Simulation summary

HSE predicts that tetragonal InAl$_{4}$P$_{3}$As$_{2}$ [I$\bar{4}$m2, no. 119] has a theoretical bandgap energy of 1.88 eV.